Simulation summary

Formula; Symmetry; Method; Result
YRhSi; P4/nmm, No. 129; r2SCAN; "nearest-neighbour Rh–Si distance 2.44 Å; nearest-neighbour Y–Si distance 3.00 Å"
La₂Pd₈Sb; Amm2, No. 38; r2SCAN; "nearest-neighbour Pd–Sb distance 2.48 Å; first-neighbor distance r(Pd–Pd) 2.69 Å; nearest-neighbour La–Pd distance 2.95 Å"